Simulation summary

Calculations on YSc₂As₃ in I4/mmm with DFT-r2SCAN yield a near-Fermi-level density of states (DOS, window half-width ≈ 0.2 eV) of 0.093 states/eV per atom. With PET-OMat-S (machine-learned potential), we obtain for Ge5Se4Te in I4/mmm a volume per atom of 24 Å³ per atom. With DFT-HSE06, we obtain for La3HgO in Pm-3m a calculated energy gap of 0.0 eV. With GFN1-xTB (tight binding), we obtain for Sn2Ge2Si3 in R3m a volume per atom of 26 Å³ per atom.